First-principles data

Formula & Space group & Functional & Result \\
\hline
Th2PdTe6 & C2/m, No. 12 & r2SCAN+rVV10 & volume per atom 32.3 A^3/atom \\
BiK & P4/mmm, No. 123 & vdW-DF-cx & volume per atom 33.0 A^3/atom \\
CuCs2PSe4 & C2, No. 5 & r2SCAN+rVV10 & static dielectric constant κ 8.3 \\
Cd3La & Fm-3m, No. 225 & r2SCAN & formation energy per atom -0.36 eV per atom \\